{"compound": "amorphous GeSe", "system": "reaction Ge-Se + NH3 → Ge-NH2 + H-Se of one molecule with one Ge-Se bond, at one 2.4 Å bond picked as typical, with the attacked Ge bonded to 2 Se and 2 Ge, and the leaving Se to 2 Ge at an angle of 96° to the bond", "method": "PBE0-D3(BJ) on r2SCAN+rVV10 geometries", "remark": "barely checked against measurements; a learned potential made the glass; probably about 0.2 eV too low, to judge by coupled cluster on molecules; the highest of 2 saddles; the attacked bond doesn't fully break", "relative TS energy ΔETS (w.r.t. the gas-phase reactant and guest-free glass) [eV]": 1.84}
{"compound": "non-crystalline GeSe₂", "system": "reaction Se-Se + H2S → Se-SH + H-Se of one molecule with one Se-Se bond, at one 2.36 Å bond picked as typical, with the attacked Se bonded to 1 Se and 1 Ge, and the leaving Se to 1 Ge and 1 Se at an angle of 98° to the bond", "method": "r2SCAN+rVV10", "remark": "barely checked against measurements; a learned potential made the glass; other bonds change too; probably about 0.2 eV too low, to judge by coupled cluster on molecules; the highest of 2 saddles", "relative TS energy ΔETS (w.r.t. the gas-phase reactant and guest-free glass) [eV]": 1.69, "ETS − E(lowest state of the molecule beside the bond) [eV]": 1.93}
{"compound": "non-crystalline GeS₂", "system": "reaction Ge-S + NH3 → Ge-NH2 + H-S of one molecule with one Ge-S bond, single 2.15 Å bond picked for low TS energy, attacked Ge 3-fold coordinated by S, leaving S 2-fold coordinated by Ge, bond angle at that S 105°", "method": "r2SCAN on r2SCAN+rVV10 geometries", "remark": "barely checked against measurements; a learned potential made the glass; probably about 0.2 eV too low, to judge by coupled cluster on molecules; the highest of 2 saddles", "relative TS energy ΔETS (w.r.t. the gas-phase reactant and guest-free glass) [eV]": -0.06, "ETS − E(lowest state of the molecule beside the bond) [eV]": 1.68}
{"compound": "hydrogenated amorphous silicon carbide (SiC:H) with 42% H (modelled as Si40C44H60)", "system": "reaction Si-C + HCl → Si-Cl + H-C of one molecule with one Si-C bond, at one 1.88 Å bond picked as typical, with the attacked Si bonded to 4 C, and the leaving C to 2 H and 2 Si at angles of 107°, 108° and 111° to the bond", "method": "r2SCAN on r2SCAN+rVV10 geometries", "remark": "barely checked against measurements; the glass is a bond-switching model; probably about 0.2 eV too low, to judge by coupled cluster on molecules", "relative TS energy ΔETS (w.r.t. the gas-phase reactant and guest-free glass) [eV]": 2.35, "ETS − E(lowest state of the molecule beside the bond) [eV]": 2.40}
{"compound": "a-Si:H with C_H = 10 at.% (simulation cell: H₁₂Si₁₀₈)", "system": "reaction Si-H + H2S → Si-SH + H2 of one molecule with one Si-H bond, Si–H bond of 1.5 Å selected to give a low product energy, with 1 H and 3 Si around the attacked Si and 1 Si on the leaving H", "method": "r2SCAN on r2SCAN+rVV10 geometries", "remark": "barely checked against measurements; a learned potential made the glass; some cells of the glass have a lower form; probably about 0.2 eV too low, to judge by coupled cluster on molecules", "relative TS energy ΔETS (w.r.t. the gas-phase reactant and guest-free glass) [eV]": 1.84}